Computed values

With transition-state theory on PBEsol, we obtain for a single Ag adatom at a B step (with a triangular microfacet) of Ru(0001) (remark: the same calculation in r2SCAN+rVV10 missed its lab check on barriers) a rate constant k(25 °C) per path for terrace hops of 5.3e+10 s⁻¹.
Calculations on one W atom coadsorbed with 0.25 monolayer of C on Cu(100) with transition-state theory on r2SCAN+rVV10 (remark: not checked against measurements; the adatom is metastable, as it's lower once it enters or rearranges the surface; functionals disagree on its spin; the added element's arrangement is assumed) yield a site-to-site jump frequency per path along the easiest direction at 25 °C of 2500 s⁻¹, a site-to-site jump frequency per path along the easiest direction at 100 °C of 160000 s⁻¹, a site-to-site jump frequency per path along the easiest direction at 250 °C of 1.9e+07 s⁻¹ and a site-to-site jump frequency per path along the easiest direction at 400 °C of 2.6e+08 s⁻¹.
Calculations on a vacant boron site in c-BN (total magnetic moment 1 μB for q = -2 and 0 μB for q = -3) with HSE (remark: such values missed their lab check) yield an E_rel (q = -2, from the q = -3 geometry) of 0.49 eV, a SHR in charge state -2, from the geometry of charge state -3 of 4.0, an energy of the effective phonon mode at charge -2, 1D configuration coordinate for the -2/-3 transition of 110 meV, an E_rel (q = -3, from the q = -2 geometry) of 0.58 eV, a SHR in charge state -3, from the geometry of charge state -2 of 4.4 and an energy of the effective phonon mode at charge -3, 1D configuration coordinate for the -2/-3 transition of 121 meV.
With optB88-vdW//rev-vdW-DF2, we obtain for the reaction ScBr3* + SiH3* → ScBr2* + SiH3Br* on Sc/Si-terminated ScSi(010) (axes c < a < b) (remark: this method puts whole depositions too far uphill) a ΔE_rxn (species adsorbed separately) of 1.82 eV.
With DD-PBE0 on HSE06 geometries, we obtain for chromium incorporated on the gallium sublattice in zinc-blende GaAs (F-43m) (charge -1, spin 2, about Cs symmetry, nucleus: Ga with 4 As at 2.41 to 2.46 Å, 4.07 Å from the atom with the most spin) (remark: the isotropic part lacks core polarization) a Fermi contact term for ⁶⁹Ga of 41.0 MHz and an anisotropic part (A∥ − a_iso)/2 of the ⁶⁹Ga hyperfine interaction of 0.78 MHz.
With rev-vdW-DF2//r2SCAN+rVV10, we obtain for the reaction Sr(HCOO)* + F* + HCOOH(g) → Sr(HCOO)2* + HF(g) at a top Sr atom (originally bonded to 7 F) on SrF₂(111) (periodic surface cell, 1.29 nm² in area) (remark: not checked against measurements) a reaction energy of the ligand's uptake of 0.19 eV.
With harmonic transition-state theory on optB88-vdW//rev-vdW-DF2, we obtain for NiCl₂(a) → NiCl(a) + Cl(a) on Si-terminated NiSi₂(111) predosed to a coverage of 7.8 H atoms/nm² (slab area 1.15 × 10⁻¹⁴ cm² per cell) (remark: the same calculation in rev-vdW-DF2 missed its lab check on clean surfaces' barriers; an adsorbed state may be short-lived; the layer rearranges into a higher form than its reference, and a lower one may exist) a log10(k_rev/s⁻¹) at 300 °C, per site at unit coverages of 4.9.
Calculations on cobalt incorporated on the hafnium sublattice in ordered Hf₀.₅Zr₀.₅O₂ (Pc) (polar orthorhombic phase, Hf and Zr in alternate (001) planes, charge 0, spin 5/2, about C1 symmetry, nucleus: O with 1 Co at 1.96 Å and 2 Zr at 2.05 to 2.17 Å, 1.96 Å from the atom with the most spin) with r2SCAN on HSE06 geometries (remark: a lower, rearranged state exists; in a test radical the isotropic part was over 25% off the all-electron value) yield an isotropic hyperfine parameter a for ¹⁷O of -15.8 MHz and an anisotropic part b of the ¹⁷O hyperfine interaction (A∥ = a_iso + 2b) of -4.33 MHz.
Calculations on the reaction Zr-O + NH3 → Zr-NH2 + H-O of one molecule with one Zr-O bond in vitreous ZrSiO₄ (one 1.93 Å bond screened for low saddle-point and product energies, nearest neighbours 7 O for the attacked Zr and 2 Zr for the leaving O, whose bond angle is 116°) with r2SCAN+rVV10 (remark: barely checked against measurements; a learned potential made the glass; other bonds change too; probably about 0.2 eV too low, to judge by coupled cluster on molecules; the search is unsure in glasses with a metal; the attacked bond doesn't fully break) yield a ΔE‡ (relative to the separated gas molecule and glass) of 0.02 eV and a barrier height from the molecule's lowest-energy configuration adjacent to the bond of 0.84 eV.
Calculations on a T-phase (P4mm) PbTiO₃ (001) layer between two grounded Cr (001) contacts (16 cation planes thick, ending in TiO2 below and PbO above, bcc Cr strained to fit the film, abrupt single-domain model) with RPBE on r2SCAN+rVV10 geometries (remark: not checked against measurements; carriers spilled into the film in r2SCAN+rVV10, so barriers and fields reflect a pinned band edge, not the interface; sensitive to the k-mesh) yield a change in mean electron barrier of both interfaces on polarization reversal (Pup − P_down) of 0.22 eV.
Calculations on Mn on Ti's site in anatase TiO2 (I41/amd) (net spin 2 μB at charge +1 and 3 μB at charge 0) with r²SCAN (remark: the same atoms are lower as another defect; the spin is unsure; may be a broken-symmetry spin state; such values missed their lab check) yield an energy of the effective phonon mode at charge +1, 1D configuration coordinate for the +1/0 transition of 33 meV, an E_rel (q = 0, from the q = +1 geometry) of 1.00 eV, a SHR in charge state 0, from the geometry of charge state +1 of 19, an energy of the effective phonon mode at charge 0, 1D configuration coordinate for the +1/0 transition of 45 meV and an emission linewidth at 0 K for electron capture by the +1 charge state of 0.54 eV.
Calculations on intact adsorbed AlH3(NMe3) on bare Rh(111) (coverage 1.01 per nm²) with r2SCAN on r2SCAN+rVV10 geometries (remark: partly dissociated, with a bond stretched by over 18%) yield a work function Φ of the adsorbate/substrate system of 2.62 eV.
Calculations on the surface step Ni(CH₂CHCH₂)₂* → Ni(CH₂CHCH₂)(CH₂CHCH)* + H* on the Ni termination of δ-Ni₂Si(100) (cell axes b < a < c) covered beforehand with 2.9 N(CH₃)₂ per nm² (slab area 1.05 × 10⁻¹⁴ cm² per cell) with harmonic transition-state theory on optB88-vdW//rev-vdW-DF2 (remark: the same calculation in rev-vdW-DF2 missed its lab check on clean surfaces' barriers; the layer rearranges into a higher form than its reference, and a lower one may exist; may be too fast, as any rise to the separated fragments isn't counted) yield a log10(sr) at 300 °C, with sr the reactive sticking coefficient without blocking by the layer of -1.2.
With r2SCAN ΔSCF on r2SCAN+rVV10 geometries, we obtain for a C atom (in C5H5; bonded to H and 2 C; C-C 1.42 Å) of the adsorbed product of the step MgCp2 → Mg(C5H5)* + C5H5* on bare Si(100) in the p(2×2) buckled-dimer reconstruction (0.85 nm⁻² coverage) (remark: not checked against measurements; the product may have lower forms) an initial-state C 1s CLS vs. C bonded to H, 2 C and Mg in gas-phase MgCp2 of 2.52 eV.
Calculations on an In atom (bonded to 5 O; 2.36 Å from the defect) at an O vacancy (charge +2; the missing O was bonded to 2 In and 2 Zn; nearest metals Zn at 1.8 Å, Zn at 2.0 Å, In at 2.4 Å, In at 2.4 Å and Ga at 3.1 Å) in amorphous In-Ga-Zn oxide (In:Ga:Zn = 5:1:3) with HSE06 on r2SCAN geometries (remark: such values missed their lab check, which had only other elements; a learned potential made the glass; includes a lasting rearrangement of the glass) yield a ¹¹⁵In nuclear quadrupole coupling constant (C_Q) of 274 MHz.
With RPBE ΔSCF on r2SCAN+rVV10 geometries, we obtain for a Cl atom (bonded to W, and to Co and Si of the surface) of intact adsorbed WOCl4 on Si-terminated bare CoSi₂(111) surface (outermost trilayer Si-Co-Si) (0.91 nm⁻² coverage) (remark: not checked against measurements; partly dissociated, with a bond stretched by over 18%; at best metastable, as a reacted form is lower) a Cl 2p3/2 binding energy shift relative to Cl bonded to W in gas-phase WOCl₄ (work function of the adsorbate-free surface added) of -2.32 eV.
With ωB97M-V//ωB97X-D3(BJ), we obtain for the vapor-phase elimination of atomic Cl from Nb(CF₃)Cl₄ to give Nb(CF₃)Cl₃ (remark: not checked against measurements) a bond dissociation energy at 0 K of 2.96 eV.
With LAK on r2SCAN geometries, we obtain for an In atom (bonded to 5 O; 3.41 Å from the defect) at interstitial H (charge -1; as a hydroxyl; nearest metals Ga at 2.4 Å, In at 2.7 Å, Ga at 3.0 Å, Ga at 3.3 Å and Ga at 3.4 Å) in amorphous multicomponent oxide with In, Ga and Zn cations in a mole ratio of 1:4:1 (remark: such values missed their lab check, which had only other elements; a learned potential made the glass; metals trap two of the electrons, and in HSE06 such forms are almost never as stable as charge +1; includes a lasting rearrangement of the glass) a ¹¹⁵In nuclear quadrupole coupling constant (C_Q) of 161 MHz.
Calculations on tetragonal (P42/nmc) HfO2 with La on 12.5% of the cation sites and Mo on 6.25% of the cation sites (stress-free, one quasi-random Hf26La4Mo2O64 cell) with r²SCAN (remark: not checked against measurements; the tetragonal cell is distorted, and is tetragonal only on average) yield a mean electronic dielectric constant of 4.77.
Calculations on an O atom (bonded to 3 Ga; 2.57 Å from the defect) at two interstitial H from a split H2 (charge 0; as one H on metal and a hydroxyl; the metals nearest to either H are Ga at 1.6 Å, Ga at 2.4 Å, Ga at 2.5 Å, Zn at 2.8 Å and Ga at 3.0 Å) in amorphous gallium zinc oxide with an atomic Ga:Zn ratio of 5:1 with r²SCAN (remark: not checked against measurements; a learned potential made the glass; with the core hole its sign may differ) yield an initial-state ΔBE(O 1s) vs. the O mean in the defect-free film of 0.10 eV and an initial-state chemical shift of the O 1s XPS binding energy from the same atom's defect-free value of -0.49 eV.
Calculations on Si on Al's site in θ-Al2O3 (C2/m) (on the Al site with 4 O neighbours at a mean 1.77 Å, net spin 1 μB at charge 0 and 0 μB at charge -1) with HSE (remark: one charge is never the lowest (negative U); such values missed their lab check) yield an E_rel (q = 0, from the q = -1 geometry) of 1.94 eV, a SHR in charge state 0, from the geometry of charge state -1 of 27, an energy of the effective phonon mode at charge 0, 1D configuration coordinate for the 0/-1 transition of 66 meV, an energy of the effective phonon mode at charge -1, 1D configuration coordinate for the 0/-1 transition of 69 meV and a luminescence band width at 0 K for capture of a hole by the defect with charge -1 of 0.90 eV.
Calculations on Ta(CH₃O)₅(NH₂)* → Ta(CH₃OH)(CH₃O)₄(NH)* on the N-terminated ε-TaN(10-11) surface with RPBE//rev-vdW-DF2 (remark: the barrier may be far too high, as the path may not begin at the reactant's lowest pose; only an estimate, as no saddle converged) yield a forward barrier Ea,fwd, referenced to the adsorbed reactant of 0.50 eV.
Calculations on chlorine incorporated on the oxygen sublattice complexed with a vacant oxygen site in cuprite Cu₂O (most stable geometry for each charge state) with HSE (remark: the supercell may bias an open shell's anisotropy; a charge isn't stable at this strain; not checked against measurements) yield a formation energy change ΔE_form of the defect in charge state 0 for a -1.5% hydrostatic change in cell volume of -91 meV, a formation energy change ΔE_form of the defect in charge state 0 for a +1.5% hydrostatic change in cell volume of 66 meV, a change in defect formation energy at -2% biaxial strain in the (001) plane, most favorable orientation, charge state 0 of -79 meV, a change in defect formation energy at +2% biaxial strain in the (001) plane, most favorable orientation, charge state 0 of 8 meV, a ΔE_form (-1% strain, uniaxial stress ∥ [110], q = 0, most stable orientation) of -51 meV and a ΔE_form (+1% strain, uniaxial stress ∥ [110], q = 0, most stable orientation) of -42 meV.
Calculations on an O atom (neighbours Ga at 1.82 Å (which has 4 O), In at 2.11 Å (5 O), In at 2.12 Å (6 O); 2.75 Å from the defect) at an O vacancy (charge +2; the missing O was bonded to 1 In and 2 Ga; nearest metals In at 2.2 Å, Ga at 2.4 Å, Ga at 3.2 Å, In at 3.7 Å and Ga at 3.8 Å) in amorphous multicomponent oxide with In, Ga and Zn cations in a mole ratio of 3:2:1 (convolved with a 1 eV broadening function, energies calibrated on the observed peak of ZnO) with r2SCAN with a full core hole (remark: such values missed their lab check; a learned potential made the glass) yield an E_onset (O K-edge, σ = 0.25 Mb) of 531.84 eV, an O K-edge XAS centroid (528–548 eV) of 538.47 eV, a location of the 1st of 4 maxima in the O K-edge absorption cross-section of 533.9 eV, a photon energy of O K-edge absorption peak 2 of 4 of 535.8 eV, an O K-edge photoabsorption peak location (no. 3 of 4) of 541.1 eV and an O K-edge XAS peak position (4th of 4 peaks) of 546.5 eV.
Calculations on an O atom (bonded to 1 In and 2 Ga; 2.58 Å from the defect) at interstitial H (charge -1; as H on metal; nearest metals Ga at 1.7 Å, In at 1.9 Å, In at 2.9 Å, In at 3.2 Å and Ga at 3.6 Å) in amorphous indium gallium oxide with an atomic In:Ga ratio of 2:1 with LAK on r2SCAN geometries (remark: such values missed their lab check; a learned potential made the glass; usually not the lowest form at this charge) yield a ¹⁷O QCC (C_Q) of 5.11 MHz.
With GGA-PBEsol, we obtain for diffusion of N along the fcc Ir Σ5 (210)[001] symmetric tilt GB (remark: the same calculation in r2SCAN missed its lab check) a Q = E_f + Em along [001] (E_f = 0 if no defect must form) of 0.60 eV, a Q = E_f + Em along [1-20] (E_f = 0 if no defect must form) of 1.11 eV, a change in diffusion activation energy from bulk to boundary (direction of lowest activation energy) of -1.51 eV and an activation energy in the easiest direction minus the bulk value, plus the segregation energy of -2.92 eV.
Calculations on the band of the antisymmetric C-H stretch of CH3 bonded to C (2 modes per cell) at the reacting site after the step N-H* + Si(nPr)(OMe)3 → N-Si(nPr)(OMe)2* + MeOH on β-Si₃N₄(0001) covered with NH₂ (6.0 nm⁻²) and NH (6.0 nm⁻²) (computational cell 1.5 nm² in area) with GGA-PBEsol (remark: not checked against measurements; the product may have lower forms) yield a per-cell infrared absorption intensity for light polarized normal to the surface of 27 km/mol.
With HISS, we obtain for Si dangling bond with two Si and one O back bonds near the Si(001)/HfO₂ interface (0.6 Å into the Si from interface 2, the lower (001) face of Si against HfO2, total charge -1, reaction: Si-H + H in a bond of the channel → bare Si + H2) (remark: one path at one site in one model; the bonds that change differ from those named; an end point may not be fully relaxed; the path dips below its end; the reactants have a lower arrangement; the same calculation in HSE06 missed its lab check) a reaction energy of 0.37 eV.
Calculations on the reaction La-O + H2 → La-H + H-O of one molecule with one La-O bond in amorphous La2O3 (at one 2.31 Å bond picked as typical, with the attacked La bonded to 5 O, and the leaving O to 4 La at angles of 98°, 103° and 124° to the bond) with r2SCAN+rVV10 (remark: barely checked against measurements; a learned potential made the glass; other bonds change too; probably about 0.2 eV too low, to judge by coupled cluster on molecules; the search is unsure in glasses with a metal; the attacked bond doesn't fully break) yield a ΔE‡ (relative to the separated gas molecule and glass) of 0.78 eV and a barrier height from the molecule's lowest-energy configuration adjacent to the bond of 0.20 eV.
With ωB97M-V/SMD//B3LYP-D4, we obtain for the aqueous cleavage of the Ta-O bond of TaO(OH)2-OTaO(OH)2 (a cluster model of Ta2O5) by HF2⁻ with NH4⁺ (3 further explicit waters, etchant at 1 mol/L, its parts already together, a path on which the metal first binds the new group) (remark: this method missed its lab check; in ωB97M-V/SMD it lies below a neighboring minimum, so is no barrier from that side; includes the metal's uptake of water; the metal may hold too few waters; forms with a further bridge, which can be much lower, were left out) a G(TS1) − G(separated reactants) for Ta–F bond formation with H transfer at 25 °C of -69.1 kJ/mol.
Calculations on Ni adatom at a close-packed Ta(110) step with RPBE (remark: the same calculation in r2SCAN+rVV10 missed its lab check on metal adatoms) yield an E_ads at the step foot (vs. free atom, negative = bound) of -4.872 eV.
With r2SCAN+rVV10, we obtain for MgO in the rock-salt structure with Cd occupying 4 of the 16 Mg sites in the cell (single quasirandom supercell with P1 symmetry at zero stress) (remark: not checked against measurements) an average bond length at the Cd sites of 2.267 Å, a minimum Cd bond distance d_min of 2.169 Å, an effective coordination number of Cd of 5.9, a max. Cd displacement from ideal site of 0.02 Å, an average bond length at the Mg sites of 2.133 Å and a minimum Mg bond distance d_min of 2.032 Å.